Simulation summary

| Crystal | Symmetry | Case | Theory | Result |
|---|---|---|---|---|
| K4ZnSb2 | R-3m | +2% biaxial strain in the (10-10) plane | r2SCAN+D4 | E(ε) − E(0) 3.349 meV atom⁻¹; average in-plane stress (tensile positive) 0.614 GPa |
| tetragonal Li1 Na2 S4 Ta1 | P-42m | under uniaxial strain of +2% in the [100] direction, other dimensions fixed | LDA | computed electronic band gap 3.04 eV |